At the transition-state theory on HSE06-D3(BJ)//r2SCAN+rVV10 with a ωB97M-V cluster correction level, the reaction In-O-H* + SiCl4 → In-O-SiCl3* + HCl (next cycle's ligand exchange; following O-H* + InMe3 → O-InMe2* + CH4 and then O-InMe2* + H2O → O-InMe(OH)* + CH4 and then O-InMe(OH)* + H2O → O-In(OH)2* + CH4; the grafted In is bonded to one O and one OH of the surface) on SiO2(101) (α-cristobalite, 4.9 single silanols/nm²) (1.63 nm² cell) (remark: r2SCAN+rVV10 missed its lab check on barriers; a lower path may exist; other bonds change too; the starting surface has a lower form) shows a lg(k/s⁻¹) from an intermediate at 100 °C of -4.9, a lg(k/s⁻¹) from an intermediate at 200 °C of -1.3, a lg(k/s⁻¹) from an intermediate at 300 °C of 1.1 and a lg(k/s⁻¹) from an intermediate at 400 °C of 2.8.
According to transition-state theory on HSE06-D3(BJ)//r2SCAN+rVV10, the reaction OH* + H2O2 → OOH* + H2O (surface group's replacement) on hydroxylated hexagonal La2O3(0001), with 10.0 OH per nm² (1.20 nm² cell) (remark: not checked against measurements; a higher saddle may lie on the way; the barrier may be largely the molecule's release from another site; the product isn't quite the equation's; the products lie above the transition state) has a common logarithm of the rate constant in s⁻¹ for the adsorbed reactant to cross the barrier at 100 °C of 6.8, a common logarithm of the rate constant in s⁻¹ for the adsorbed reactant to cross the barrier at 200 °C of 8.1, a common logarithm of the rate constant in s⁻¹ for the adsorbed reactant to cross the barrier at 300 °C of 9.0 and a common logarithm of the rate constant in s⁻¹ for the adsorbed reactant to cross the barrier at 400 °C of 9.6.
At the transition-state theory on RPBE//r2SCAN+rVV10 level, the etch step (*N)SiF3 + HF(g) + H2O(g) → *NH + H2O(g) + SiF4(g) (HF breaking the last Si-N back bond, with H2O as the proton's relay; once the site has reacted with 2 HF; the site also has a dative bond to *NH2) on β-Si3N4(10-10) with NH2 and NH coverages of 4.5 and 4.5 nm⁻² (1.32 nm² cell) (remark: r2SCAN+rVV10 missed its lab check on barriers) shows a log10 of the rate constant in s⁻¹ for passage from the adsorbed state through the TS at 25 °C of -6.9, a log10 of the rate constant in s⁻¹ for passage from the adsorbed state through the TS at 250 °C of 1.4 and a log10 of the rate constant in s⁻¹ for passage from the adsorbed state through the TS at 600 °C of 5.7.
According to transition-state theory on RPBE//r2SCAN+rVV10, the reaction SiHCl2* → SiHCl* + Cl* (decomposition of an adsorbed fragment; the group's Cl moves to a surface Si atom that is bonded to its site, and its Si atom bonds to a surface Si atom that is bonded to its site) at neighbouring atoms of two dimers in one row (Si-SiHCl2 and Si-H) on otherwise bare Si(001)-(2×1) (2.36 nm² cell) (remark: r2SCAN+rVV10 missed its lab check on barriers; the reference surface isn't in its lowest form; the reference surface relaxed to a lower form) has a log10(k/s⁻¹) at 400 °C of 6.7, a log10(k/s⁻¹) at 600 °C of 8.1, a log10(k/s⁻¹) at 800 °C of 9.0 and a log10(k/s⁻¹) at 1000 °C of 9.6.
At the transition-state theory on r2SCAN+rVV10 level, the ligand transfer O* + COF2 → O-COF* + F*, which hands F to a top Zr atom (originally bonded to 6 O) on bare monoclinic ZrO2(-111) (1.33 nm² cell) (remark: not checked against measurements; a higher saddle may lie on the way; a lower path may exist; the ligand ends on another atom; the saddle covers only a later part of the step) shows a lg(k/s⁻¹) at 150 °C, reactant already adsorbed of 10.7, a lg(k/s⁻¹) at 250 °C, reactant already adsorbed of 11.0 and a lg(k/s⁻¹) at 350 °C, reactant already adsorbed of 11.2.
At the transition-state theory on HSE06-D3(BJ)//r2SCAN+rVV10 level, the etch step (*Ge)(*GeH)(*Si)Si(OH) + HF(g) → (*Ge)(*Si)SiF(OH) + *GeH2 (HF breaking the Si-Ge dimer bond) on Si0.5Ge0.5(100), with OH on each dimer's Si and H on its Ge, on alternate sides of the row (at the Si that starts bonded to O at 1.66, Si at 2.36, Ge at 2.40 and Ge at 2.46 Å, whose 2.46 Å bond breaks, 1.22 nm² cell) (remark: r2SCAN+rVV10 missed its lab check on barriers; one random arrangement of the alloy) shows a log10 of the rate constant in s⁻¹ for passage from the adsorbed state through the TS at 25 °C of -15.9, a log10 of the rate constant in s⁻¹ for passage from the adsorbed state through the TS at 250 °C of -3.5 and a log10 of the rate constant in s⁻¹ for passage from the adsorbed state through the TS at 600 °C of 3.0.
According to transition-state theory on HSE06-D3(BJ)//r2SCAN+rVV10, the reaction F* + H* → HF(g) (recombinative desorption) at an adatom and the nearest rest atom (Ge-F and Ge-H) on otherwise clean Ge(111)2×2 with adatoms (1.66 nm² cell) (remark: r2SCAN+rVV10 missed its lab check on barriers) has a log10(k/s⁻¹) at 300 °C of 0.9, a log10(k/s⁻¹) at 400 °C of 2.8 and a log10(k/s⁻¹) at 500 °C of 4.1.
At the transition-state theory on HSE06-D3(BJ)//r2SCAN+rVV10 level, the reaction OH* + H2O2 → OOH* + H2O (surface group's replacement) on hydroxylated monoclinic HfO2(-111) surface bearing 2.3 terminal OH and 2.3 bridging OH per nm² (1.31 nm² cell) (remark: not checked against measurements; the barrier may be largely the molecule's release from another site; the products lie above the transition state; the reference surface relaxed to a lower form; the surface rearranged as it relaxed) shows a lg(k/s⁻¹) for passage over the barrier from the adsorbed state at 100 °C of 8.2, a lg(k/s⁻¹) for passage over the barrier from the adsorbed state at 200 °C of 9.2, a lg(k/s⁻¹) for passage over the barrier from the adsorbed state at 300 °C of 9.8 and a lg(k/s⁻¹) for passage over the barrier from the adsorbed state at 400 °C of 10.2.